We ran r2SCAN+rVV10//rev-vdW-DF2 on the breakup of surface-bound HCOOH into adsorbed HCO and OH fragments on the (111) face of iridium already carrying 3.9 CO per square nanometer (supercell area of 1.03 nm²) (remark: the same calculation in rev-vdW-DF2 missed its lab check on clean surfaces' barriers; any barrier to entering the layer is left out) and found that its apparent activation energy relative to the gas-phase reactant is -0.55 eV. When Ru(acac)2(CO)2* → Ru(acac)(CO)2* + acac* on Ru(0001) with 5.7 CO nm⁻² preadsorbed (1.59 nm² cell, acac: acetylacetonate) is calculated with RPBE//rev-vdW-DF2 (remark: a lower path may have been missed; any barrier to entering the layer is left out; DFT didn't follow the whole path), the apparent activation energy relative to the gas-phase reactant is 2.85 eV. We ran rev-vdW-DF2 on the reaction MoCp(CO)2(NO)* → Mo(CO)2(NO)* + (Cp)* on Mo(321) precovered with 10.8 H per nm² (supercell area of 1.67 nm²) (remark: this method missed its lab check on clean surfaces' barriers; the barrier may be far too high, as the path may not begin at the reactant's lowest pose; only an estimate, as no saddle converged) and found that its apparent activation energy relative to the gas-phase reactant is -2.02 eV. When the cleavage of HCHO* into HCO* and H* on the (111) face of rhodium predosed with 2.5 Me-amd per square nanometre (1.57 nm² cell, Me-amd: N,N'-dimethylacetamidinate) is calculated with optB88-vdW//rev-vdW-DF2 (remark: the same calculation in rev-vdW-DF2 missed its lab check on clean surfaces' barriers; any barrier to entering the layer is left out), the apparent activation energy relative to the gas-phase reactant is -1.04 eV.